{"compound": "Si(100)-(2×1) with one H on each dimer atom and adsorbed MoO2Cl2", "system": "coverage 0.85 per nm², reacted: split into MoOHCl2 (with H from the surface, on Si) and O (on Si), 1 Mo-O bond opened", "method": "ωB97M-V//r2SCAN+rVV10", "remark": "not checked against measurements; other products may be lower", "reactive adsorption energy from the gas (negative if exothermic) [eV]": -1.83}
{"compound": "BCl3 adsorbate on non-crystalline SiO2 with an areal density of 4.1 Si-CH3 groups per nm²", "system": "coverage 0.69 per nm², reacted: split into BCH3Cl2 (with CH3 from the surface, unbound) and Cl (on Si), 1 B-Cl bond opened", "method": "HSE06-D3//r2SCAN+rVV10", "remark": "not checked against measurements; one small patch, and a learned potential made the glass; other products may be lower", "reactive adsorption energy from the gas (negative if exothermic) [eV]": -0.80}